First-principles data

formula  symmetry  case  observed  functional  remark  result
12-cation-layer α-Al₂O₃(10-10) slab (corundum, R-3c) in vacuum  -  indexed on a 4.8 × 4.8 × 13.0 Å cell, with 6 H2O taken up on each face per 62 Å² cell  -  r²SCAN+rVV10  this method missed its lab check  surface energy (mean of both faces, relative to the crystal and free H2O at 0 K) -0.33 J/m2; energy change from the bare film (per H2O taken up, negative if favorable) -1.911 eV
a free-standing (010) film of 6 cation layers cut from monoclinic (P21/c) HfO2  -  with 1 × (O replaced by NH) on each face per 26 Å² cell  -  PBEsol on r²SCAN+rVV10 geometries  not checked against measurements  surface energy (mean of both faces, relative to the crystal and free NH3 and H2O at 0 K) 2.10 J/m2; energy relative to the bulk monoclinic (P21/c) phase and free NH3 and H2O at 0 K 576.5 meV per cation; energy change from the bare film (per O replaced by NH, taking up NH3 and giving off H2O, negative if favorable) 1.028 eV
vacuum-separated Hf₀.₅Zr₀.₅O₂ (110) slab containing 8 cation layers and constructed from the monoclinic structure (space group P21/c)  -  Hf and Zr in alternate planes, with 3 × (O replaced by NH) on each face per 38 Å² cell  -  one-shot HSE06 on r²SCAN+rVV10 orbitals and geometries  not checked against measurements  surface energy (mean of both faces, relative to the crystal and free NH3 and H2O at 0 K) 2.78 J/m2; energy relative to the bulk monoclinic (P21/c) phase and free NH3 and H2O at 0 K 829.8 meV per cation; energy of the crystal that it was cut from relative to the bulk monoclinic (P21/c) phase 0.1 meV per cation; energy change from the bare film (per O replaced by NH, taking up NH3 and giving off H2O, negative if favorable) 1.066 eV
unsupported (101) thin film of I41/amd anatase TiO₂ with a thickness of 5 metal-atom layers  -  bare  -  r²SCAN+rVV10  not checked against measurements  surface energy (mean of both faces) 0.85 J/m2; magnitude of the difference between its faces' vacuum levels 0.01 eV
a free-standing (11-20) film of 10 cation layers cut from wurtzite (P63mc) GaN  -  with 1 HF taken up on each face per 29 Å² cell  -  r²SCAN on r²SCAN+rVV10 geometries  not checked against measurements  surface energy (mean of both faces, relative to the crystal and free HF at 0 K) 0.62 J/m2; energy relative to the bulk wurtzite (P63mc) phase and free HF at 0 K 110.1 meV per cation; energy change from the bare film (per HF taken up, negative if favorable) -2.406 eV
vacuum-separated ZrO₂ (010) slab containing 6 cation layers and constructed from the monoclinic structure (space group P21/c)  -  at +3% biaxial strain, bare  -  HSE06 on r²SCAN+rVV10 geometries  not checked against measurements  surface energy (mean of both faces, relative to the equally strained crystal) 1.62 J/m2; energy relative to the bulk monoclinic (P21/c) phase without strain 522.1 meV per cation; energy of the equally strained crystal that it was cut from relative to the bulk monoclinic (P21/c) phase without strain 43.9 meV per cation; magnitude of the difference between its faces' vacuum levels 0.00 eV
niobium  Im-3m, no. 229  (6 5 -1)-oriented surface, unreconstructed, vicinal to (110)  -  r²SCAN+rVV10 on rescaled PBEsol geometries  not checked against measurements  surface energy 2.59 J/m2
silver(110) surface  Fm-3m, no. 225  unreconstructed  Ag (Fm-3m): mean surface energy 1.14 J/m²  PBEsol  not checked against measurements  surface energy 1.18 J/m2
molybdenum disilicide(112) surface  I4/mmm, no. 139  outer planes as cut: Si/Mo/Si/Si at depths of 0.0/0.6/1.3/2.0 Å, axes: 3.2 × 3.2 × 7.9 Å  -  optB88-vdW//rev-vdW-DF2  not checked against measurements  surface energy 2.38 J/m2
Al3Ta  I4/mmm  (102) surface, axes: 3.8 × 3.8 × 8.6 Å  -  optB88-vdW//rev-vdW-DF2  not checked against measurements  surface energy 2.20 J/m2
ZrSi2  Cmcm  (010) surface, outer planes as cut: Si/Si/Zr/Si2 at depths of 0.0/1.6/2.3/4.5 Å, axes: 3.7 × 14.8 × 3.7 Å  -  RPBE//rev-vdW-DF2  not checked against measurements  surface energy (at mid-range chemical potentials) 1.73 J/m2
scandium monosilicide(111) surface  Cmcm, no. 63  outer planes as cut: Si/Si/Sc/Sc at depths of 0.0/1.7/1.9/2.5 Å, axes: 4.0 × 9.9 × 3.7 Å  -  rev-vdW-DF2  not checked against measurements  surface energy (at mid-range chemical potentials) 2.34 J/m2; surface energy (Si-poor limit) 2.66 J/m2; surface energy (Si-rich limit) 2.02 J/m2
copper  Fm-3m, no. 225  (13 11 -1)-oriented surface, unreconstructed, vicinal to (110)  -  PBEsol  not checked against measurements  surface energy 1.93 J/m2
zirconium trialuminide(110) surface  I4/mmm, no. 139  outer planes as cut: Al4/Al2Zr2/Al4/Al2Zr2 at depths of 0.0/1.4/2.8/4.3 Å, axes: 4.0 × 4.0 × 17.3 Å  -  optB88-vdW//rev-vdW-DF2  not checked against measurements  surface energy (at mid-range chemical potentials) 1.29 J/m2